When the recoil ejection of Au from the surface of pristine Au(100) (outward impulse perpendicular to the surface on the uppermost Au atom with 8 Au–Au bonds to the slab, recoil energy 4.465 eV, 0 K cell of area 1.35 nm², single simulation) is calculated with r2SCAN molecular dynamics, the gain in potential energy (at 24.9 fs) is 0.32 eV, the gain in potential energy (at 52.64 fs) is 0.96 eV, the gain in potential energy (at 83.38 fs) is 1.67 eV, the gain in potential energy (at 112.35 fs) is 2.28 eV, the gain in potential energy (at 154.35 fs) is 3.00 eV and the gain in potential energy (at 202.35 fs) is 3.54 eV. When the reaction 1/2 N2(g) → N(surface) on N-covered Mo(211) at a coverage of 1.0 N atoms/nm², starting from the clean surface (surface unit cell of 0.97 nm²) is calculated with r2SCAN+rVV10 (remark: this method missed its lab check; r2SCAN+rVV10's magnetism here may be an artefact), the mean reaction energy (from zero up to this coverage) is -1.54 eV. When the reaction Ni(CO)4 → Ni(CO)3* + CO (neutral ligand's displacement) on alpha-cristobalite SiO₂ (101) surface, single silanol coverage 4.9 /nm² (surface cell area 1.63 nm²) is calculated with transition-state theory on ωB97M-V//r2SCAN+rVV10 (remark: not checked against measurements), the log10 of the rate constant of crossing the barrier in s⁻¹ (from the adsorbed state, 300 °C) is 5.6 and the log10 of the rate constant of crossing the barrier in s⁻¹ (from the adsorbed state, 400 °C) is 6.8. When a Ga atom (bonded to 4 O; 2.99 Å from the defect) at an O vacancy holding one H (charge +1; as H on metal; the missing O was bonded to 2 In, 1 Ga and 1 Zn; nearest metals Ga at 1.7 Å, In at 2.2 Å, In at 2.3 Å, Zn at 2.7 Å and Ga at 3.2 Å) in amorphous oxide with a metal composition of In:Ga:Zn = 3:1:1 is calculated with HSE06 on r2SCAN geometries (remark: such values missed their lab check; a learned potential made the glass; includes a lasting rearrangement of the glass; the sign means little, as η is near 1), the quadrupole coupling C_Q of ⁷¹Ga is 15.2 MHz. We ran rev-vdW-DF2 on SiH₂F* dissociation to SiHF* + H* on the CoSi₂(110) surface exposing both Co and Si (remark: this method missed its lab check) and found that its activation barrier from the adsorbed reactant is 0.13 eV. We ran r2SCAN on vacancy-assisted calcium migration in molybdenum hemicarbide (Mo₂C) [Pbcn] (substituting for Mo, with an Mo vacancy partner, cell setting a < c < b) (remark: not checked against measurements) and found that its solute-vacancy binding energy (positive if they attract) is 1.31 eV. When the etch step (*Si)GeBr3 + HBr(g) → *SiH + GeBr4(g) (HBr breaking the last Ge-Si back bond) on H-terminated Si(111) (one H per surface Si atom) (1.15 nm² supercell) is calculated with RPBE//r2SCAN+rVV10 (remark: not checked against measurements), the adsorption energy before reaction (negative if bound) is 0.06 eV, the reaction energy (from the separated reactants to the separated products) is -0.55 eV, the reaction energy (from the separated reactants to the adsorbed products, before desorption) is -0.35 eV and the desorption energy of the gaseous product is -0.20 eV. When a Zn atom (with a share of the trapped electrons; neighbours O at 2.01, 2.04 and 2.14 Å; nearest metal In at 2.67 Å; 4.14 Å from the defect) at an O vacancy holding one H (charge -1; as H on metal; the missing O was bonded to 3 In; nearest metals In at 2.1 Å, In at 2.6 Å, In at 2.6 Å, Ga at 2.6 Å and Ga at 3.1 Å) in amorphous In-Ga-Zn oxide (In:Ga:Zn = 2:1:3) is calculated with r2SCAN ΔSCF (remark: not checked against measurements; a learned potential made the glass; the structure isn't a minimum in HSE06; it may ionize in a larger cell; metals trap two of the electrons, and in HSE06 such forms are almost never as stable as charge +1; without the cell's charged background, about 0.2 eV higher per unit of positive charge), the core-level Zn 2p binding-energy shift (relative to its element's mean in the defect-free film) is -0.35 eV. When vacancy-assisted rhodium migration in tantalum mononitride (TaN) [P6̄m2] (Ta-site substitutional–vacancy pair, vacancy also on the Ta site) is calculated with optB86b-vdW on r2SCAN geometries (remark: not checked against measurements), the solute-vacancy binding energy (positive if they attract) is 0.86 eV. We ran r2SCAN+rVV10 on ZrO₂:La (Pca2₁, 6.25% cation-site substitution, 1.56% of O sites vacant for charge balance) (lattice-matched to the polar phase's (001) plane under -2% biaxial strain, own minimum-energy orientation, cation disorder from a single Zr₃₀La₂O₆₃ SQS) (remark: not checked against measurements) and found that its energy relative to the polar Pca21 film is -22.6 meV per formula unit. When In2O3 (Ia-3) with Ce on 6.25% of the In sites (1.9×10²¹ cm⁻³) (periodic array of neutral dopants, site beside 6 O, at the undoped r2SCAN lattice, site symmetry 2, no spin-orbit coupling) is calculated with LAK on r2SCAN geometries (remark: the same calculation in HSE06 missed its lab check; another form is close in energy, and other methods may prefer it; dopant states pin the Fermi level, so the carrier count is an estimate), the Fermi level above the valence band edge is 3.065 eV, the rise of the absorption edge is 1.157 eV, the optical effective mass of the electrons is 0.372 m_e and the unscreened plasma energy is 1.50 eV. We ran binary-encounter-Bethe (BEB) theory on G0W0 levels//ωB97X-D3(BJ) on gaseous MgHEt (name: ethylhydridomagnesium) (remark: not checked against measurements) and found that its electron-impact ionization rate coefficient (Maxwellian electrons, kT = 2 eV) is 4.8e-16 m³/s, its electron-impact ionization rate coefficient (Maxwellian electrons, kT = 3 eV) is 3.4e-15 m³/s, its electron-impact ionization rate coefficient (Maxwellian electrons, kT = 5 eV) is 1.9e-14 m³/s and its electron-impact ionization rate coefficient (Maxwellian electrons, kT = 10 eV) is 8.5e-14 m³/s. When interstitial H near the interface of ZrO2/SiO2 on Si(001) (1.3 Å into the amorphous SiO2 from interface 1, the upper (001) face of Si against SiO2, bonded to 1 O at charge +1, bonded to 1 Si at charge -1) is calculated with r2SCAN (remark: one site in one model; shallow levels aren't counted; its rebonding leaves an atom further out short of a bond; its depth differs with its charge), the stable charge with the Fermi level at the VBM of Si is 1 e and the stable charge with the Fermi level at the CBM of Si is -1 e. We ran HISS on interstitial H near the interface of amorphous HfO2 on monolayer WS2 (5.6 Å into the amorphous HfO2 from interface 2, bonded to 1 O at charge +1, bonded to 3 Hf at charge -1) (remark: one site in one model; one charge is only metastable; the H stays a proton, with its electrons on the stack's own atoms; its depth differs with its charge; the same calculation in HSE06 missed its lab check) and found that its transition level above valence band of monolayer WS2 (+1/0) is 4.85 eV. When the chlorine interstitial in hafnium mononitride (HfN) [Fm3̄m] (lowest-energy site, kick-out configuration with Cl on the N site, Cl coordinated by 4 N and 6 Hf, host N displaced from lattice sites, Cl referenced to Cl₂ gas) is calculated with r2SCAN (remark: not checked against measurements; the small cell strains the interstitial, raising its energy), the solution energy (without zero-point energy) is 7.35 eV and the solution energy (with zero-point energy) is 7.40 eV. When Ga on Al's site next to a vacancy of N in wurtzite AlN [P63mc] (charge +3) is calculated with r2SCAN, the Bader charge of Al (mean over 2 atoms 3.8 Å from the defect's centre) is 2.41 e, the Bader charge of N (mean over 2 atoms 3.8 Å from the defect's centre) is -2.41 e and the Bader charge of N (one atom 5.3 Å from the defect's centre) is -2.45 e. When layered hexagonal (held flat) AlN with Ca on 16.7% of the cation sites and Zr on 16.7% of the cation sites (clamped to the wurtzite phase's (0001) plane at +3% biaxial strain, one quasi-random Al32Ca8Zr8N48 cell) is calculated with r2SCAN (remark: not checked against measurements), the energy relative to the wurtzite film is 160.9 meV per formula unit. We ran DD-PBE0 on HSE06 geometries on S on O's site in beta-Ga2O3 [C2/m] (charge +1, spin 1/2, on the O site with 3 Ga at a mean 1.91 Å, about C1 symmetry, nucleus: Ga with 5 O at 1.92 to 2.12 Å and 1 S at 2.32 Å, 2.32 Å from the atom with the most spin) (remark: this charge is never the stable one) and found that its net spin on the atom (in its Voronoi cell) is -0.001 electrons. When an F atom (in CF; bonded to C) of reacted CF2 (split into CF (on Al and O) and F (on Al)) on bare non-crystalline Al₂O₃ (at a coverage of 0.90/nm²) is calculated with PBEsol ΔSCF on r2SCAN+rVV10 geometries (remark: not checked against measurements; one small patch, and a learned potential made the glass; other products may be lower), the core-level F 1s binding-energy shift (relative to F bonded to C in gaseous CF2) is -2.25 eV. When a surface Hf atom (bonded to 5 O and N, and to As of the adsorbate; 1.3 Å below the adsorbate-free surface's top heavy atom) beside intact adsorbed AsH3 on aminated monoclinic HfO₂(001) slab with 3.8 NH₂ and 3.8 OH per nm², both in bridge sites (at a coverage of 0.95/nm²) is calculated with PBEsol ΔSCF on r2SCAN+rVV10 geometries (remark: its lab check passed, but had no case like this; the surface is metastable, as it has a lower form; less sure for a transition metal in a compound), the core-level Hf 4f7/2 binding-energy shift (relative to the substrate's own line) is -0.21 eV. When Be on Al's site next to interstitial H in zinc-blende AlAs [F-43m] (charge 0, atom: As with 1 Be at 2.23 Å and 3 Al at 2.46 Å, 2.2 Å from the defect) is calculated with PBEsol ΔSCF on r2SCAN geometries (remark: such values missed their lab check; one k-point can split like atoms by about 0.3 eV), the core-level As 3d binding-energy shift (relative to the perfect crystal) is -0.11 eV. We ran r2SCAN on an O vacancy capturing one H in amorphous In-Ge-O (In:Ge = 5:1) (q = 0, H–In = 1.89 and 2.03 Å, nearest O at 2.74 Å from H) (remark: a learned potential made the glass) and found that its Bader charge of H is -0.44 e. We ran binary-encounter-Bethe (BEB) theory on G0W0 levels//ωB97X-D3(BJ) on gaseous FeH(CO)4 (name: tetracarbonylhydridoiron) (remark: not checked against measurements) and found that its peak total electron-impact ionization cross section is 16.1 Å² and its electron energy at the peak of the ionization cross section is 98 eV. When an N atom (bonded to 2 C and Sn; one of 2 alike) of intact adsorbed Sn(NMe2)4 on clean monoclinic ZrO₂(1̄11) slab (at a coverage of 0.75/nm²) is calculated with r2SCAN+rVV10, the shortest bond length N-C is 1.43 Å, the longest bond length N-C is 1.44 Å, the bond length N-Sn is 2.07 Å and the height above the adsorbate-free surface's top heavy atom is 2.7 Å.